Simulation summary

Formula, System, Method, Remark, Result
Si(110) surface with each topmost Si atom bonded to one H atom, "etch step (*Si)(*SiH)SiF2 + H2O(g) → (*SiH)SiF2(OH) + *SiH (H2O breaking the Si-Si back bond; once the site has reacted with 1 HF), computational cell spanning 1.25 nm² in the surface plane", r2SCAN+rVV10, so low a frequency is only rough, TS imaginary frequency (lower bound) 140 cm^-1
hydroxylated (101) surface of α-cristobalite SiO2 with 4.9 single silanol groups nm⁻², "etch step (*O)2SiF2 + HCl(g) + H2O(g) → (*O)SiClF2 + *OH + H2O(g) (HCl breaking the Si-O back bond, with H2O as the proton's relay; once the site has reacted with 1 HF), simulation cell with a 1.63 nm² cross-section parallel to the surface", r2SCAN+rVV10, the saddle covers only a later part of the step; the saddle covers only part of the step, lower bound on the magnitude of the transition-state imaginary frequency 79 cm^-1